Cu(001) coating on SnO2(110) by r2SCAN+rVV10 with HSE06 band edges -> n-type SBH -0.113 eV [observed: Cu on SnO2: Schottky barrier for electrons 0.47 eV (298 K, photoresponse)]
P63/mmc Mg(0001) on C2/c Ba2ZnO3(001), fit 2 by r2SCAN+rVV10 with HSE06 band edges (remark: this method failed a lab check: a barrier's change between two metals on one substrate) -> n-type SBH 0.489 eV, p-type SBH 3.98 eV
Na/Ga2AsP(110) stack by r2SCAN with HSE06 band edges (remark: this method failed a lab check: a barrier's change between two contacts on one III–V crystal; this method failed a lab check: a barrier's change between two nitrides or other such compounds on Si or Ge) -> n-type SBH 0.982 eV, p-type SBH 0.826 eV
Nb/InAs(110) stack by r2SCAN with HSE06 band edges (remark: this method failed a lab check: a barrier's change between two contacts on one III–V crystal; this method failed a lab check: a barrier's change between two nitrides or other such compounds on Si or Ge) -> n-type SBH -0.317 eV, p-type SBH 0.566 eV
P63/mmc Nb2AlC(0001)/Pnma YScO3(110) stack by r2SCAN+rVV10 with HSE06 band edges (remark: this method failed a lab check: a barrier's change between two metals on one substrate) -> n-type SBH 2.62 eV, p-type SBH 3.68 eV
CuAu(101) coating on InTaO4(−111) by r2SCAN+rVV10 with HSE06 band edges -> n-type SBH 2.18 eV
Pm-3m NiAl(110)/C2/c GdNbO4(110) stack, fit 3 by r2SCAN+rVV10 with HSE06 band edges (remark: this method failed a lab check: a barrier's change between two metals on one substrate; 4f levels left out) -> n-type SBH 1.62 eV, p-type SBH 3.57 eV
I-42m V3S(110)/I-42d ZnSiAs2(110) stack by r2SCAN+rVV10 with HSE06 band edges (remark: this method failed a lab check: a barrier's change between two metals on one substrate) -> n-type SBH 1.12 eV, p-type SBH 0.577 eV
P4/mmm FePt(101)/R-3m KPrTe2(0001) stack by r2SCAN+rVV10 with HSE06 band edges (remark: this method failed a lab check: a barrier's change between two metals on one substrate; 4f levels left out) -> n-type SBH 1.72 eV, p-type SBH -0.115 eV
single-layer PtSe2 supported on ZrTe2 by r2SCAN+rVV10 with HSE06 band edges (remark: this method failed a lab check: a barrier's change between two contacts, against spectra) -> n-type SBH 0.904 eV, p-type SBH 0.837 eV
Pnma CoB(001)/Pnma YAlO3(110) stack by r2SCAN+rVV10 with HSE06 band edges (remark: this method failed a lab check: a barrier's change between two metals on one substrate) -> n-type SBH 2.80 eV, p-type SBH 4.56 eV
a-Al0.8Dy0.2O1.5/GaN by r2SCAN with hybrid band edges (remark: a learned potential made the glass; this method failed a lab check: barrier for electrons; 4f levels left out) -> conduction band discontinuity ΔEc (positive if higher in Al0.8Dy0.2O1.5) 2.33 eV